r2SCAN+rVV10 run on antipolar orthorhombic (Pbca) HfO2 with N on 1.56% of the anion sites and H on 1.56% of the anion sites, stress-free, Hf32O62NH cell finished: average QTAIM atomic charge of Hf = 2.72 e, average QTAIM atomic charge of O = -1.37 e, average QTAIM atomic charge of N = -1.75 e, average QTAIM atomic charge of H = -0.65 e